DFT results

r2SCAN+U gives PbFe2O4 (space group P6322) a magnetic moment per atom of 0.00 Bohr magnetons per atom. r2SCAN predicts that ScOsSi (space group P-62m) has an E_f of -0.88 eV per atom. r2SCAN gives orthorhombic RhMoSi (space group Pnma) a ρ of 9.02 g cm⁻³, a decomposition energy (negative if stable) of 43 meV atom⁻¹, a cohesive energy (E_coh) of 5.83 eV per atom and a density of states at the Fermi level of 0.41 per eV per atom. PBE gives Y2H3 (space group R-3m) a ρ of 4.27 g cm⁻³, a decomposition energy (negative if stable) of 24 meV atom⁻¹, a cohesive energy (E_coh) of 3.65 eV per atom and a density of states at the Fermi level of 0.37 per eV per atom.